Ir1 O2 (space group #136), Ta_i migration by r²SCAN (remark: a structure wasn't relaxed in its final electronic state) -> Bader charge of Ta (in the lowest state) 2.50 e, magnetic moment of Ta (in the lowest state) 0 μB, relaxation volume (in the lowest state) 14.7 Å³, shortest Ta-O distance (in the lowest state) 2.04 Å, shortest Ta-Ir distance (in the lowest state) 2.50 Å
amorphous In-Ga-Zn-O (In:Ga:Zn = 3:2:1), In atom (bonded to 5 O; 3.42 Å from the defect) at interstitial H (charge +1; as a hydroxyl; nearest metals Ga at 2.4 Å, Zn at 2.7 Å, In at 2.7 Å, Ga at 2.8 Å and In at 3.2 Å) by r²SCAN (remark: such values missed their lab check, which had only other elements; a learned potential made the glass) -> quadrupole coupling C_Q of ¹¹⁵In -296 MHz, field-gradient asymmetry η 0.15
a-SiO2 with a surface fluorine concentration of 4.1 at./nm², etch step (*O)2SiF2 + FNO(g) → (*O)SiF3 + *ONO (FNO breaking the Si-O back bond; once the site has reacted with 1 HF), Si site with initial bond lengths Si-F 1.56, 1.57 Å and Si-O 1.60, 1.60 Å, breaking the 1.60 Å bond, 1.45 nm² cell by HSE06-D3(BJ)//r²SCAN+rVV10 with a CCSD(T) cluster correction (remark: r2SCAN+rVV10 missed its lab check on barriers; a lower path may exist; one patch of a glass that a learned potential made; one site of one small amorphous model; the surface is metastable, as it has a lower form) -> activation barrier (from the adsorbed state) 0.38 eV, transition-state energy (relative to the separated reactants) 0.09 eV, reverse barrier 0.26 eV, overall barrier (largest rise from any state to a later one) 0.38 eV
the aqueous cleavage of the Si-N bond of SiF3-NHCH3 (a cluster model of SiCN) by water, 3 further explicit waters, in pure water, associative path by ωB97M-V/SMD//B3LYP-D4 (remark: this method missed its lab check; a structure keeps a stray imaginary mode) -> electronic energy of the second transition state relative to the separated reactants (H transfer) -28.5 kJ/mol
reaction Ir(hfac)(CO)2* → Ir(CO)2* + hfac* on Ir(111) precovered with 1.2 hfac per nm², 1.61 nm² cell, hfac: hexafluoroacetylacetonate by harmonic transition-state theory on rev-vdW-DF2 (remark: this method missed its lab check on clean surfaces' barriers; the barrier may be too high, as the path starts above the reactants' lowest state; DFT didn't follow the whole path; may be too fast, as any rise to the separated fragments isn't counted) -> log10 of the forward rate constant in s⁻¹ (200 °C) -2.1, log10 of the forward rate constant in s⁻¹ (300 °C) 0.3, log10 of the forward rate constant in s⁻¹ (400 °C) 2.0, log10 of the reaction probability per collision from the gas (300 °C, if the layer doesn't block it) 0.0
B1 N1 (space group #216), antisite B on the N sublattice, charge +3, spin 1/2, about C1 symmetry, nucleus: B with 3 N at 1.48 to 1.60 Å and 1 B at 1.67 Å, 1.67 Å from the atom with the most spin by r²SCAN on HSE06 geometries (remark: this charge is never the stable one; in a test radical the isotropic part was over 25% off the all-electron value) -> isotropic ¹¹B hyperfine coupling a 43.9 MHz, axial ¹¹B hyperfine coupling b (A∥ = a + 2b) 12.5 MHz
Si(111) covered with hydrogen except at the reacting site, band of the antisymmetric Ge-H stretch of GeH3 bonded to Si (4 modes per cell) at the reacting site after the step Ge2H6(g) → GeH3* + GeH3* (at two neighbouring top atoms (bare Si and bare Si)), 1.2 nm² surface cell by GGA-PBEsol (remark: not checked against measurements; the product may have lower forms; rough, from few k-points) -> infrared intensity (per cell, summed over both in-plane directions) 660 km/mol
rutile GeO2, complex of As substituting for Ge and N substituting for O, minimum-energy configuration at every charge state by DD-r²SCAN (remark: the supercell may bias an open shell's anisotropy; not checked against measurements) -> slope of the formation energy with tensile biaxial strain in the (001) plane (charge +1, Fermi level at the valence band top) -22 meV/%, slope of the formation energy with tensile strain under uniaxial stress along [100] (charge +1, Fermi level at the valence band top) -6 meV/%
2H-AlN, complex of Ca substituting for Al and Sc substituting for Al, charge 0, spin 1/2, about C1 symmetry, nucleus: Al with 4 N at 1.85 to 1.93 Å, 1.93 Å from the atom with the most spin by HSE (remark: the isotropic part lacks core polarization) -> principal ²⁷Al hyperfine value (smallest in size) -19.0 MHz, principal ²⁷Al hyperfine value (middle in size) -21.4 MHz, principal ²⁷Al hyperfine value (largest in size) -22.2 MHz
a shorted capacitor of polar (Pca21) Hf0.5Zr0.5O2 (001) between Ti-ended TiN(111) electrodes, 8 cation planes thick, ordered alloy, rock-salt TiN strained to fit the film, abrupt single-domain model, polarization counted from cubic fluorite, with Nb in place of all the outermost cations and 1/2 O added for each outermost cation at its top interface, polarized away from the top interface by RPBE on r²SCAN+rVV10 geometries (remark: not checked against measurements; the film became distorted at an interface) -> out-of-plane electric field in the film (negative if it opposes the polarization) -6.9 MV/cm
As dangling bond with mixed Al/Ga/In back bonds (one of each) near the As-terminated In0.5Ga0.5As(001)/Al2O3 interface, 1.1 Å into the In0.5Ga0.5As from interface 1, the upper As-terminated (001) face of In0.5Ga0.5As against Al2O3, total charge 0, reaction: As-H + H2O → As-OH + H2 by r²SCAN+rVV10 (remark: one path at one site in one model; an end point may not be fully relaxed; may include a change elsewhere in the stack; more than one step, with one saddle converged; not checked against measurements) -> forward barrier 1.78 eV
BaF2(111), ligand transfer F* + BCl3 → Cl* + BFCl2, which hands Cl to a top Ba atom (originally bonded to 7 F), 1.48 nm² cell by r²SCAN+rVV10 (remark: this method missed its lab check on barriers; a lower path may exist; the saddle may be that of another motion) -> activation barrier (from the adsorbed state) 0.50 eV, transition-state energy (relative to the separated reactants) -1.21 eV, reverse barrier (from an intermediate) 0.13 eV
HfZrO4 (space group Pc), La on Zr's site, net spin 2 μB at charge +1 and 1 μB at charge 0 by DD-r²SCAN + one-dimensional multiphonon theory with HSE06 coupling (remark: the same atoms are lower as another defect; the host also self-traps holes; from an extrapolated curve; near or past the s-wave limit, so it only shows fast capture; such values missed their lab check badly, and real capture can be far faster) -> direct multiphonon capture cross-section at 300 K (hole capture at charge 0) 2.3e-14 cm²
amorphous In-Ga-Zn-O (In:Ga:Zn = 5:1:6), O atom (of a hydroxyl; neighbours Zn at 1.96 Å (which has 4 O), Zn at 1.99 Å (4 O), In at 2.18 Å (4 O); H at 1.008 Å; 1.01 Å from the defect) at interstitial H (charge +1; as a hydroxyl; nearest metals Zn at 2.4 Å, Zn at 2.4 Å, In at 2.6 Å, Ga at 2.7 Å and In at 2.9 Å) by r²SCAN with half a core hole (remark: such values missed their lab check; a learned potential made the glass) -> shift of the onset of the O K-edge absorption (relative to the same atom without the defect) 2.31 eV, shift of the centroid of the O K-edge absorption (relative to the same atom without the defect) 1.53 eV
reaction Cu(hfac)(cod)* → Cu(CF3C(O)CC(CF3)O)(cod)* + H* on Al/Cu-terminated η2-CuAl(001) (axes b < c < a), cod: 1,5-cyclooctadiene, hfac: hexafluoroacetylacetonate by rev-vdW-DF2 (remark: it probably has a faster way to split) -> C-H distance in the transition state (breaking bond) 1.80 Å, magnitude of the transition state's imaginary frequency (rigid slab) 1159 cm-1, net Bader charge on the adsorbate in the transition state -2.43 e, zero-point correction to the forward barrier -0.26 eV
reaction HI* → H* + I* on Ru(0001) precovered with 1.9 (MeCp) per nm², supercell area of 1.59 nm² by RPBE//rev-vdW-DF2 (remark: not checked against measurements) -> reaction energy (each species adsorbed separately) -2.24 eV